AlTi (space group P4/mmm, No. 123) (L1₀, in-plane biaxial tension on (100) with εxx = εyy and σzz = 0, z normal to the plane) was studied in PBEsol, where its mean in-plane true stress σ∥ (biaxial ε = 0.8%) equals 1.22 GPa, its mean in-plane true stress σ∥ (biaxial ε = 2%) equals 2.74 GPa, its mean in-plane true stress σ∥ (biaxial ε = 4%) equals 5.18 GPa, its mean in-plane true stress σ∥ (biaxial ε = 6%) equals 7.26 GPa, its mean in-plane true stress σ∥ (biaxial ε = 8%) equals 8.64 GPa and its mean in-plane true stress σ∥ (biaxial ε = 9%) equals 8.95 GPa.
ZrN (space group Fm-3m, No. 225) ((110) biaxial tension, equal in-plane strains, zero out-of-plane normal stress) was studied in r2SCAN (remark: past the first instability in r2SCAN), where its mean in-plane true stress σ∥ (biaxial ε = 22%) equals 50.7 GPa, its mean in-plane true stress σ∥ (biaxial ε = 24%) equals 51.2 GPa, its mean in-plane true stress σ∥ (biaxial ε = 26%) equals 51.5 GPa, its mean in-plane true stress σ∥ (biaxial ε = 28%) equals 51.1 GPa and its mean in-plane true stress σ∥ (biaxial ε = 30%) equals 50.5 GPa.